a-InGaZnO4 at a low density of 5.24 g/cm³, O atom (bonded to 2 Ga and 2 Zn; to 2 Ga and 1 Zn without the defect; 2.88 Å from the defect) at an O vacancy (charge 0; the missing O was bonded to 1 In, 1 Ga and 1 Zn; nearest metals In at 1.4 Å, Ga at 1.4 Å, Zn at 2.6 Å, Zn at 3.4 Å and Zn at 3.5 Å) by LAK on r2SCAN geometries (remark: such values missed their lab check; a learned potential made the glass) => C_Q (e²qQ/h) of ¹⁷O 3.42 MHz